Computed values

compound	system	method	remark	Fermi contact term for ¹¹⁵In [MHz]	¹¹⁵In A-tensor principal value (smallest by absolute value) [MHz]	principal value of A(¹¹⁵In) with the second-largest magnitude [MHz]	largest-magnitude eigenvalue of the In-115 hyperfine matrix [MHz]
amorphous InGaZnO4 (cooled at 270 K/ps)	In atom (neighbours O at 2.05, 2.05, 2.13, 2.33 and 2.34 Å; nearest metal Zn at 2.91 Å; 7.47 Å from the defect) at an O vacancy holding one H (charge 0; as H on metal; the missing O was bonded to 1 In, 1 Ga and 1 Zn; nearest metals Zn at 1.4 Å, Ga at 2.0 Å, In at 3.0 Å, In at 3.2 Å and Ga at 3.3 Å)	r²SCAN	not checked against measurements; a learned potential made the glass; it may ionize in a larger cell; this method's Ga and In couplings were 30 to 70% too small in two measured radicals; the isotropic part lacks core polarization; this form is never the stable one in HSE06	127	125	125	132